Compound & Space group & Functional & Remark & Mixing energy relative to Ir and Ni in the Fm-3m structure [meV per atom] \\
\hline
NiIr$_3$ & Pm-3m, no. 221 & DFT-LDA & doubtful: it includes the strain energy of another functional's geometry & 104.5 \\